Formula & System & Theory & Remark & Result \\
\hline
clean (0001)-oriented α-Al$_{2}$O$_{3}$ surface & surface Al atom (bonded to 3 O, and to Cl of the adsorbate; 0.7 Å above the adsorbate-free surface's top heavy atom; one of 2 alike) beside reacted BCl3 (split into BCl2 (on Al and O) and Cl (on Al)), surface coverage 0.73 nm⁻² & r2SCAN ΔSCF on r2SCAN+rVV10 geometries & its lab check passed, but had no case like this; other products may be lower & XPS chemical shift of Al 2p3/2 from the substrate component -0.03 eV; Al 2p3/2 BE shift from the substrate line (initial-state part only) -0.36 eV; final-state component of the Al 2p3/2 CLS (referenced to the substrate line) 0.33 eV \\
bare (110) face of NiAl & surface Al atom (bonded to 6 Ni and 3 Al, and to O of the adsorbate; 0.2 Å above the adsorbate-free surface's top heavy atom; one of 2 alike) beside intact adsorbed Si(OEt)4, surface coverage 1.08 nm⁻² & RPBE ΔSCF on r2SCAN+rVV10 geometries & its lab check passed, but had no case like this; partly dissociated, with a bond stretched by over 18% & XPS chemical shift of Al 2p3/2 from the substrate component 0.36 eV \\
bare (110) face of RuAl & surface Al atom (bonded to 6 Ru and 4 Al, and to As of the adsorbate; level with the adsorbate-free surface's top heavy atom) beside reacted AsH3 (split into AsH (on Al and Ru) and 2 × H (on Ru)), surface coverage 1.00 nm⁻² & r2SCAN ΔSCF on r2SCAN+rVV10 geometries & its lab check passed, but had no case like this; other products may be lower & XPS chemical shift of Al 2p3/2 from the substrate component 0.42 eV; Al 2p3/2 BE shift from the substrate line (initial-state part only) 0.57 eV; final-state component of the Al 2p3/2 CLS (referenced to the substrate line) -0.15 eV \\
(10$\bar{1}$0)-oriented AlN whose outermost Al atoms each carry one NH$_{2}$ and whose outermost N atoms each carry one H & Al atom (in C4H10AlO; bonded to O and C, and to 2 N of the surface) of the adsorbed product of the step N-H* + AlMe2(OiPr) → N-AlMe(OiPr)* + CH4, surface coverage 1.08 nm⁻² & r2SCAN ΔSCF on r2SCAN+rVV10 geometries & not checked against measurements; the product may have lower forms & E$_{B}$(Al 2p3/2) − E$_{B}$(Al 2p3/2 of gaseous AlMe2(OiPr), site bonded to O and 2 C) -1.86 eV; initial-state part of the Al 2p3/2 shift (relative to Al bonded to O and 2 C in gaseous AlMe2(OiPr)) -0.45 eV; final-state (screening) part of the Al 2p3/2 shift (relative to Al bonded to O and 2 C in gaseous AlMe2(OiPr)) -1.41 eV \\